First-principles data

clean (0001) surface of ruthenium, RuO4 adsorbed on a full inhibitor layer of benzenethiol (bound by PhSH → C6H5* + S* + ½ H2; 1.9 per nm²), 1.57 nm² cell
functional: optB88-vdW//r2SCAN+rVV10
remark: not checked against measurements; the inhibitors move aside, over an unknown barrier
E$_{ads}$ of the molecule (negative = bound): -2.97 eV

an N dangling bond (backed by two Si and one Al) near the interface of Si3N4 on the polar faces of Al0.25Ga0.75N, 1.2 Å into the amorphous Si3N4 from interface 1, the metal face, (0001), of Al0.25Ga0.75N against Si3N4, total charge 0, reaction: N-H + H′2 → N-H′ + HH′
functional: HISS
remark: one path at one site in one model; an end point may not be fully relaxed; more than one step, with one saddle converged; not checked against measurements
ΔE‡ (forward): 1.32 eV

oxidative attack of aqueous HO$_{2}$⁻ on the Ge–Si bond of the GeH(OH)$_{2}$–SiH$_{3}$ cluster model of SiGe, 3 further explicit waters, etchant at 1 mol/L, multistep oxidation
functional: ωB97M-V/SMD//B3LYP-D4
remark: this method missed its lab check; ωB97M-V's barriers for Ge and SiGe are far above those from measured etch rates
effective activation Gibbs energy at 25 °C (maximum rise above the lowest preceding minimum, reactants included): 30.1 kJ/mol
log10 of the reaction rate per bond in 1/s from the Eyring equation at 25 °C with 1 M etchant: 7.5
log10 of the bimolecular Eyring rate constant per bond (L mol⁻¹ s⁻¹, 25 °C, dilute limit): 7.5

rearranged form of amorphous InGaZnO4 with OH, recoil ejection of OH from the surface, kick along the outward normal to the group OH as a whole, which has 1 O-Ga bond to the surface and whose O lies 1.33 Å below the highest atom, 1.16 nm² cell at 0 K
functional: r²SCAN
remark: a learned potential made the glass
bond length d_O–Ga to the substrate before the impulse: 1.83 Å
O-H bond length within the group (before the kick): 0.97 Å
initial net Bader charge of the group: -0.66 e
atoms-in-molecules (AIM) charge on the kicked O before the impulse: -1.27 e
average QTAIM charge of the Ga atoms directly bonded to it before the impulse: 1.90 e

gaseous BMe(OtBu), name: (tert-butoxo)(methyl)boron
functional: CCSD(T)//ωB97X-D3(BJ)
remark: not checked against measurements
first vertical ionization energy: 6.93 eV
adiabatic ionisation potential (AIP): 5.29 eV
AEA: 0.19 eV
anion vertical electron detachment energy (VEDE): 0.46 eV

wurtzite AlN with Sc on 8.33% of the cation sites, (0001) film at +3% biaxial strain, one quasi-random Al44Sc4N48 cell
functional: LDA
remark: the same calculation in r2SCAN+rVV10 missed its lab check
thickness-extensional coupling factor squared, k_t²: 24.7 %

(3NH$_{2}$ + NH$_{3}$)/AlN(0001) with one adsorbate on each top-layer Al, surface N atom (bonded to 3 H and Al; donating an H bond to F, donating 3 H bonds to N; level with the adsorbate-free surface's top heavy atom) beside reacted XeF2 (split into Xe (with no bond to the surface), F (with no bond to the surface) and F (on Al)), coverage 1.00 per nm²
functional: HSE06 ΔSCF on r2SCAN+rVV10 geometries
remark: its lab check passed, but had no case like this; the slab has an unscreened polarization field; the slab's own field lowers the top's lines by roughly 0.55 eV against the substrate's; other products may be lower
N 1s core ionization energy (relative to the vacuum level of the surface with no adsorbate, calibrated using one experimental peak): 402.61 eV
N 1s core-level shift with respect to the substrate line: 1.85 eV

hexagonal Ge (space group No. 194), extrinsic stacking fault on (0001), repeated every 56 Å
functional: HSE06 on r2SCAN geometries
remark: a shift away from the gap comes only from the repetition
calculated bandgap narrowing: -0.029 eV
ΔE$_{VBM}$ (E$_{VBM}$ minus that of the perfect crystal): -0.020 eV
ΔE$_{c}$ relative to the perfect crystal (positive = higher in energy): 0.009 eV

gas-phase dissociative electron attachment e⁻ + TiMeCl2 → TiMeCl⁻ + Cl
functional: PBE0-D3(BJ)//ωB97X-D3(BJ)
remark: not checked against measurements; a ground state's spin is unsure
0 K thermochemical limit for the reaction: 3.97 eV

Hf$_{0.5}$Zr$_{0.5}$O$_{2}$:(Al,Nb) in the polar Pca2₁ phase, on 12.5% and 12.5% of cation sites respectively, stress-free, one quasi-random Hf12Zr12Al4Nb4O64 cell, single domain, axis 1 the long one and 3 along the polarization as counted from fluorite
functional: PBEsol
remark: not checked against measurements; functionals disagree widely
piezoelectric coefficient e$_{33}$: -1.97 C/m²

CaHgSn (space group P63mc), r2SCAN structure
functional: r²SCAN
(ρ₀λ)_a, constant mean free path: 81.8 ×10⁻¹⁶ Ω m²
product of bulk resistivity and electron mean free path for current along c, with constant mean free path: 175 ×10⁻¹⁶ Ω m²
ρλ product (constant mean free path, from the direction-averaged conductivity): 99.4 ×10⁻¹⁶ Ω m²

an isolated pair of neutral Ti and Os atoms, lowest electronic state found, relative to the separate atoms
functional: scalar-relativistic ωB97M-V
remark: not checked against measurements; lacks spin-orbit coupling, which matters here
interaction energy at a separation of 1 Å: 127.3 eV
interaction energy at a separation of 1.1 Å: 74.06 eV
interaction energy at a separation of 1.2 Å: 41.73 eV
interaction energy at a separation of 1.3 Å: 22.01 eV
interaction energy at a separation of 1.4 Å: 10.21 eV
interaction energy at a separation of 1.5 Å: 3.411 eV